Simulation summary

Calculations on Ti2ZrHfN4 (110) (#99) (slab thickness = 11.0 Å) with PBEsol yield a γ_surf of 1.43 J/m2.
Calculations on Ag2GeS2Se (110) (#36) (slab thickness = 6.0 Å) with HSE12s (remark: doubtful: it includes the strain energy of another functional's geometry) yield a γ_surf of 0.29 J/m2.
With MS0, we obtain for Ga5CuTi4 (110) (#83) (slab thickness = 17.5 Å) (remark: doubtful: it includes the strain energy of another functional's geometry) a γ_surf of 2.20 J/m2.
With WC, we obtain for the (111) surface of Rh3Sn (Pm-3m) (11.3 Å film) (remark: doubtful: it includes the strain energy of another functional's geometry) a γ_surf of 1.54 J/m2.
Calculations on SnAgYTe3 (010) (#11) (slab thickness = 8.5 Å) with PET-OMAD-S (machine-learned potential) yield a γ_surf of 0.42 J/m2.
Calculations on the (10-11) surface of NiCu (R-3m) (4.3 Å film) with PET-OMat-S (machine-learned potential) yield a γ_surf of 1.91 J/m2.
Calculations on SrB2C2 (100) (#127) (slab thickness = 10.8 Å) with r²SCAN yield a γ_surf of 1.88 J/m2.
Calculations on VRb2Cl4Br2 (100) (#139) (slab thickness = 10.6 Å) with r²SCAN yield a γ_surf of 0.07 J/m2.
Calculations on Zn2BaSi2 (100) (#139) (slab thickness = 8.9 Å) with PET-OMAD-S (machine-learned potential) yield a γ_surf of 0.81 J/m2.
Calculations on D0a Cu3Ti (100) (slab thickness = 6.4 Å) with WC (remark: doubtful: it includes the strain energy of another functional's geometry) yield a γ_surf of 2.26 J/m2.
With N12, we obtain for Ni2BaSi (11-20) (#166) (slab thickness = 12.0 Å) (remark: doubtful: it includes the strain energy of another functional's geometry) a γ_surf of 1.16 J/m2.
Calculations on RuTa2 (001) (#139) (slab thickness = 4.8 Å) with HISS+SOC (remark: doubtful: it includes the strain energy of another functional's geometry) yield a γ_surf of 4.20 J/m2.